First-principles data

| compound | symmetry | method | result |
|---|---|---|---|
| WCo5 | P-62m, No. 189 | r²SCAN | W local moment -0.37 μB |
| CeRuAsO | P4/nmm | r²SCAN | Ce local moment 0.73 μB |